HSE predicts that lanthanum substituting for aluminum in α-Al₂O₃ (R3̄c) (charge +2, spin 1, about C1 symmetry, nucleus: Al with 5 O at 1.78 to 2.01 Å, 2.25 Å from the atom with the most spin, mean of 2 alike) (remark: the isotropic part lacks core polarization) has an isotropic ²⁷Al hyperfine coupling a of -10.0 MHz and an axial ²⁷Al hyperfine coupling b (A∥ = a + 2b) of -0.19 MHz.
DD-PBE0 on HSE06 geometries predicts that the nitrogen vacancy next to carbon substituting for nitrogen in wurtzite AlN (P6₃mc) (charge -1, spin 1/2, about Cs symmetry, nucleus: Al with 3 N at 1.90 to 1.95 Å, with the most spin, mean of 2 alike) (remark: the isotropic part lacks core polarization) has an isotropic ²⁷Al hyperfine coupling a of 165 MHz and an axial ²⁷Al hyperfine coupling b (A∥ = a + 2b) of 15.4 MHz.